Calculated properties

[r2SCAN] monoclinic ordered In0.125Al0.875N (space group Cm), Zr_Al, chemically ordered alloy, 4b site, 4 N neighbors, mean bond length 1.90 Å: nearest-neighbour Zr–N distance, charge state 0 = 2.07 Å, distance of the Zr atom from the lattice site, charge 0 = 0.22 Å